At the rev-vdW-DF2 level, trigonal WMo3SeTe7 in P3m1, No. 156 (-3% uniaxial strain along [11-20]) shows a uniaxial stress (tension positive) of -4.296 GPa.
At the WC level, Sn2CSi5 in Cmm2 (-2% uniaxial strain along [100]) shows a uniaxial stress (tension positive) of -2.099 GPa.
At the PBE+D3(BJ) level, trigonal Bi2Se in P-3m1, No. 164 (+3.6% uniaxial strain along [11-20], other dimensions held) shows a uniaxial stress (tension positive) of 2.174 GPa.
At the DFT (PBEsol) level, InCuO in Aem2 (-1.5% uniaxial strain along [100], other dimensions held) (remark: doubtful) shows a uniaxial stress (tension positive) of -1.292 GPa.
According to DFT (PBEsol), trigonal BiSbTe in P3m1, No. 156 (+3% uniaxial strain along [1-100]) has a uniaxial stress (tension positive) of 1.328 GPa.
According to PBE+D3(BJ), monoclinic BiSbTe3 in P2/m, No. 10 (+3% uniaxial strain along [010]) has a uniaxial stress (tension positive) of 1.450 GPa.
According to DFT (PBE), monoclinic La2YLuO6 in Pm, No. 6 (-3.6% uniaxial strain along [010], other dimensions held) has a uniaxial stress (tension positive) of -7.703 GPa.
According to DFT (PBEsol), orthorhombic CoAgCu2 in Pmm2, No. 25 (-0.8% uniaxial strain along [001]) (remark: doubtful) has a uniaxial stress (tension positive) of -1.237 GPa.
At the DFT (r2SCAN) level, rhombohedral Ti3V2N5 in R-3m, No. 166 (+3% uniaxial strain along [0001], other dimensions held) shows a uniaxial stress (tension positive) of 15.10 GPa.
At the rev-vdW-DF2 level, monoclinic Cu2WS2Se2 in P2, No. 3 (+4.5% uniaxial strain along [010], other dimensions held) (remark: doubtful) shows a uniaxial stress (tension positive) of 3.907 GPa.
According to DFT (PBEsol), tetragonal ScCu2PS2 in I4/mmm, No. 139 (-2% uniaxial strain along [100]) (remark: doubtful) has a uniaxial stress (tension positive) of -1.895 GPa.
At the DFT-LDA level, rhombohedral Au4InBi in R3, No. 146 (-3% uniaxial strain along [0001]) shows a uniaxial stress (tension positive) of -2.869 GPa.
At the DFT (PBEsol) level, h-tungstic oxide in P6/mmm, No. 191 (+3% uniaxial strain along [1-100]) shows a uniaxial stress (tension positive) of 10.54 GPa.
At the DFT (PBEsol) level, monoclinic TaSbO5 in Pm, No. 6 (+3.6% uniaxial strain along [010]) shows a uniaxial stress (tension positive) of 18.01 GPa.
At the DFT (PBEsol) level, MgCu2-type ZrZn2 (-3% uniaxial strain along [001], other dimensions held) (remark: doubtful) shows a uniaxial stress (tension positive) of -6.770 GPa.
According to DFT (PBE), orthorhombic TiTaNbCo9 in Amm2, No. 38 (+1% uniaxial strain along [100]) has a uniaxial stress (tension positive) of 1.653 GPa.
According to DFT (PBEsol), monoclinic ordered Sc0.5In0.5N in Pm, No. 6 (+3% uniaxial strain along [100], other dimensions held) has a uniaxial stress (tension positive) of 10.18 GPa.
According to DFT (PBEsol), tetragonal CoNi6Cu in P4/mmm, No. 123 (+1.6% uniaxial strain along [001], other dimensions held) (remark: doubtful) has a uniaxial stress (tension positive) of 4.767 GPa.
At the DFT-LDA level, orthorhombic Ag5AuIn2 in C222, No. 21 (+1.6% uniaxial strain along [010]) shows a uniaxial stress (tension positive) of 1.280 GPa.
At the PBE+D3(BJ) level, TiSn3S5Se3 in P3m1 (-1.2% uniaxial strain along [1-100]) shows a uniaxial stress (tension positive) of -1.329 GPa.